Calculated properties

[PBEsol ΔSCF on r2SCAN+rVV10 geometries] bare W(110), surface W atom (bonded to H and 10 W, and to 2 C of the adsorbate; 0.1 Å above the adsorbate-free surface's top heavy atom; one of 2 alike) beside reacted AlEt3 (split into C2H5Al (on W) and 2 × C2H5 (on W)), coverage 0.88 per nm² (remark: its lab check passed, but had no case like this; other products may be lower): BE(W 4f7/2) relative to the Fermi edge with single-line experimental calibration = 31.40 eV, EB(W 4f7/2) − EB(substrate W 4f7/2) = 0.01 eV